DFT results

We ran r2SCAN on Ba₂PI (R-3m, No. 166) (temperature: 300, carriers: electrons, doping: 19) and found that its electron drift mobility along the second-best axis at room temperature from AMSET is 21 cm² V⁻¹ s⁻¹, its ratio of POP to total scattering rate for electrons in the pristine crystal at room temperature is 98 %, its Fröhlich scattering rate for electrons in the pristine material at room temperature is 176.5 per ps, its electron mobility at n = 10¹⁹ cm⁻³ and 300 K (AMSET) is 49 cm² V⁻¹ s⁻¹, its electrical conductivity σ calculated with AMSET for 10¹⁹ cm⁻³ electron doping at room temperature is 79 S/cm and its maximum n-type power factor along the best axis at room temperature (AMSET) is 21.4 μW/(cm K²). When β-sodium gallate (temperature: 300, carriers: electrons, doping: 19) is calculated with r2SCAN, the electron drift mobility along the second-best axis at room temperature from AMSET is 71 cm² V⁻¹ s⁻¹, the ratio of POP to total scattering rate for electrons in the pristine crystal at room temperature is 72 %, the Fröhlich scattering rate for electrons in the pristine material at room temperature is 45.9 per ps, the electron mobility at n = 10¹⁹ cm⁻³ and 300 K (AMSET) is 66 cm² V⁻¹ s⁻¹, the electrical conductivity σ calculated with AMSET for 10¹⁹ cm⁻³ electron doping at room temperature is 105 S/cm and the maximum n-type power factor along the best axis at room temperature (AMSET) is 3.0 μW/(cm K²). When Cd₂SnGeP₄ (I-4, No. 82) (temperature: 300, carriers: electrons, doping: 19) is calculated with r2SCAN, the electron drift mobility along the second-best axis at room temperature from AMSET is 2393 cm² V⁻¹ s⁻¹, the ratio of POP to total scattering rate for electrons in the pristine crystal at room temperature is 94 %, the Fröhlich scattering rate for electrons in the pristine material at room temperature is 6.4 per ps, the electron mobility at n = 10¹⁹ cm⁻³ and 300 K (AMSET) is 909 cm² V⁻¹ s⁻¹, the electrical conductivity σ calculated with AMSET for 10¹⁹ cm⁻³ electron doping at room temperature is 1456 S/cm and the maximum n-type power factor along the best axis at room temperature (AMSET) is 10.6 μW/(cm K²). When Zn₂₆SnO₂₇ (F-43m, No. 216) (temperature: 300, carriers: electrons, doping: 19) is calculated with r2SCAN, the electron drift mobility along the second-best axis at room temperature from AMSET is 11 cm² V⁻¹ s⁻¹, the ratio of POP to total scattering rate for electrons in the pristine crystal at room temperature is 79 %, the Fröhlich scattering rate for electrons in the pristine material at room temperature is 70.5 per ps, the electron mobility at n = 10¹⁹ cm⁻³ and 300 K (AMSET) is 10 cm² V⁻¹ s⁻¹, the electrical conductivity σ calculated with AMSET for 10¹⁹ cm⁻³ electron doping at room temperature is 16 S/cm and the maximum n-type power factor along the best axis at room temperature (AMSET) is 29.6 μW/(cm K²).